Calculated properties

TASK run on extra N atom at an interstitial site near the amorphous Al2O3/amorphous InGa3Zn2O8 interface, 0.7 Å into the amorphous InGa3Zn2O8 from interface 2, bonded to 1 In + 2 O at charge +3, bonded to 1 Ga + 1 O + 2 Zn at charge -1 (remark: one site in one model; shallow levels aren't counted; includes a wider rearrangement of the stack; a more oxidized form may be more stable) finished: stable charge with the Fermi level at the VBM of amorphous InGa3Zn2O8 = 3 e, stable charge with the Fermi level at the CBM of amorphous InGa3Zn2O8 = -1 e
RPBE on rescaled rev-vdW-DF2 geometries run on Ir in place of one Si atom in the top plane of the Si-terminated MnP-type RhSi(011) surface, axes b < a < c (remark: the same calculation in rev-vdW-DF2 missed its lab check on pure metals) finished: substitution energy (Ir taken from solid Ir, Si returned to solid Si) = 2.79 eV, segregation energy (from the like site 4.2 Å deep, negative if this site is favored) = -0.80 eV
r2SCAN+rVV10 run on monolayer MoS2 with one in 16 top-layer S atoms missing, etch step ClF3(g) → ClF2 (near the surface, with no covalent bond to it) + F (on 3 Mo), where the ClF2 is held as an anion (ClF3 breaking its Cl-F bond), 1.40 nm² cell finished: change in the cell's outward dipole (with the products adsorbed, from the surface before the step) = -1.06 e Å
harmonic transition-state theory on RPBE//rev-vdW-DF2 run on H2O* → OH* + H* on D0₂₃-ZrAl3(110), Al-terminated finished: log10 of the forward rate constant in s⁻¹ (200 °C) = 9.2, log10 of the forward rate constant in s⁻¹ (300 °C) = 9.7, log10 of the forward rate constant in s⁻¹ (400 °C) = 10.1, log10 of the backward rate constant in s⁻¹ (300 °C, per site at unit coverages) = -0.8, log10 of the reaction probability per collision from the gas (300 °C) = -3.2
B3LYP-D4/C-PCM with no outer waters run on aqueous [Cr(CH3N5)2(OH)2(H2O)2]⁺, octahedral, quartet, ligand bound by 2 ring N, protonated at ring N ×2; ligand, in any protonation state: 5-aminotetrazolate finished: shortest bond length from Cr to the ligand's ring N = 2.055 Å, longest bond length from Cr to the ligand's ring N = 2.111 Å, shortest bond length from Cr to hydroxide = 1.889 Å, longest bond length from Cr to hydroxide = 1.909 Å, shortest bond length from Cr to water = 2.087 Å, longest bond length from Cr to water = 2.107 Å
RPBE run on Hf diffusion along the Σ7 (21-30)[0001] symmetric tilt grain boundary in hcp Ru (remark: the same calculation in r2SCAN missed its lab check) finished: activation energy including any defect formation (along [4-510]) = 4.68 eV
r²SCAN run on amorphous oxide with a metal composition of In:Ga:Zn = 2:1:1, O atom (bonded to 2 In and 1 Ga; 2.84 Å from the defect) at an O vacancy (charge 0; the missing O was bonded to 3 In and 1 Zn; nearest metals Zn at 1.5 Å, In at 2.1 Å, In at 2.1 Å, In at 2.6 Å and In at 3.5 Å) (remark: not checked against measurements; a learned potential made the glass; it may ionize in a larger cell; with the core hole its sign may differ) finished: initial-state O 1s binding-energy shift (relative to its element's mean in the defect-free film) = -0.10 eV, initial-state O 1s binding-energy shift (relative to the same atom without the defect) = 0.09 eV
HSE06 ΔSCF on r2SCAN+rVV10 geometries run on aminated monoclinic HfO2(001), with 3.8 bridging NH2 and 3.8 bridging OH per nm², Xe atom (no bond to the surface) of reacted XeF2 (split into Xe (with no bond to the surface) and 2 × F (on Hf)), coverage 0.95 per nm² (remark: its lab check passed, but had no case like this; the surface is metastable, as it has a lower form; other products may be lower) finished: core-level Xe 3d5/2 binding energy (from the vacuum level of the adsorbate-free surface, calibrated to one measured line) = 674.94 eV
r2SCAN+rVV10 run on otherwise clean InSb(110) surface, reaction Cl* + H* → HCl(g) (recombinative desorption) at two bonded surface atoms (In-Cl and Sb-H), 1.80 nm² cell (remark: not checked against measurements) finished: reaction energy (to the separated products) = 0.99 eV, reaction energy (to the adsorbed products, before desorption) = 0.53 eV, desorption energy of the gaseous product = 0.46 eV
r2SCAN+rVV10 run on isolated slab of 6 cation layers cleaved from bulk rutile TiO2 (P42/mnm) along the (110) plane, 2×1 cell, bare, doped with 1 Y for Ti and 1 interstitial H per 38 Å² cell, dopants in the outermost cation layer (remark: not checked against measurements) finished: mean change on doping in the bond vectors of cation layer 1 (counted from the face near the dopants) = 0.23 Å, mean change on doping in the bond vectors of cation layer 2 (counted from the face near the dopants) = 0.08 Å, mean change on doping in the bond vectors of cation layer 3 (counted from the face near the dopants) = 0.04 Å, mean change on doping in the bond vectors of cation layer 4 (counted from the face near the dopants) = 0.02 Å, mean change on doping in the bond vectors of cation layer 5 (counted from the face near the dopants) = 0.01 Å, mean change on doping in the bond vectors of cation layer 6 (counted from the face near the dopants) = 0.00 Å
ωB97M-V/SMD//B3LYP-D4 run on cleavage of the Ta–O bond by aqueous OH⁻ in the TaO(OH)2-OTaO(OH)2 cluster model of Ta2O5, 6 further explicit waters, etchant at 1 mol/L, hydrolysis (remark: this method missed its lab check; the change with temperature is unreliable; the metal has fewer neighbors than in many solids, so may react far more easily than its film; the metal may hold too few waters; ωB97M-V's barriers on metals are below measured ones; forms with a further bridge, which can be much lower, were left out) finished: Gibbs energy barrier at 80 °C (largest rise from the reactants or any minimum reached first) = 59.3 kJ/mol, log10 of the Eyring rate per bond in s⁻¹ (80 °C, 1 mol/L of etchant) = 4.1
ωB97X-D3(BJ) run on the product complex of the gas-phase abstraction Zn(CH3)2 + NH2 → Zn(CH2)(CH3) + NH3, doublet finished: entropy at 298 K and 1 bar relative to the separated reactants = -98.6 J/(mol K), Zn-N distance (additional bond between the two reactants) = 2.31 Å, Zn-N Mayer bond order (additional bond between the two reactants) = 0.22, total Hirshfeld charge on the first reactant's atoms = -0.05 e, net spin population on the first reactant's atoms = 1.00
ωB97M-V/SMD//B3LYP-D4 with no outer waters run on [Cu(H3SiO4)2]⁻(aq), linear, singlet, ligand bound by 2 O, protonated at O ×6; ligand, in any protonation state: silicate finished: lowest Wiberg bond order from Cu to the ligand's O = 0.25, highest Wiberg bond order from Cu to the ligand's O = 0.26
r2SCAN+rVV10 run on isolated slab of 6 cation layers cleaved from bulk rutile GeO2 (P42/mnm) along the (101) plane, 2×1 cell, with 2 HF taken up on each face per 46 Å² cell (remark: not checked against measurements) finished: mean bond length of F bound to 1 cation (at the surface) = 1.77 Å, mean Bader charge of F bound to 1 cation (at the surface) = -0.72 e, mean bond length of O bound to 2 cations (at the surface) = 1.80 Å, mean Bader charge of O bound to 2 cations (at the surface) = -1.23 e, mean bond length of O bound to 3 cations (at the surface) = 1.93 Å, mean Bader charge of O bound to 3 cations (at the surface) = -1.28 e
r²SCAN run on non-crystalline Ga-Zn oxide of metal composition Ga:Zn = 1:2, Ga atom (bonded to 4 O; 3.17 Å from the defect) at interstitial H (charge -1; as a hydroxyl; nearest metals Zn at 2.4 Å, Zn at 2.5 Å, Ga at 2.6 Å, Zn at 2.7 Å and Ga at 3.2 Å) (remark: not checked against measurements; a learned potential made the glass; the structure isn't a minimum in HSE06; metals trap two of the electrons, and in HSE06 such forms are almost never as stable as charge +1; includes a lasting rearrangement of the glass; without the cell's charged background, about 0.2 eV higher per unit of positive charge; with the core hole its sign may differ) finished: initial-state Ga 1s binding-energy shift (relative to its element's mean in the defect-free film) = -0.54 eV, initial-state Ga 1s binding-energy shift (relative to the same atom without the defect) = 0.23 eV
r2SCAN with HSE06 band edges run on wurtzite BeO (P63mc), Nb at the Be position (Nb_Be) (remark: less sure for a partly filled d or f shell; an unsure finite-size correction; the host's gap may be too narrow) finished: transition level above valence band (+3/+2) = 2.68 eV, transition level below conduction band (+3/+2) = 6.89 eV, transition level above valence band (+2/+1) = 3.83 eV, transition level below conduction band (+2/+1) = 5.74 eV, transition level above valence band (-3/-4) = 9.19 eV, transition level below conduction band (-3/-4) = 0.37 eV